DFT results

- L10 NiPd [P4/mmm]: PBE (remark: doubtful: it includes the strain energy of another functional's geometry) ΔE<sub>mix</sub> vs. Fm-3m Ni and Fm-3m Pd 29.07 meV per atom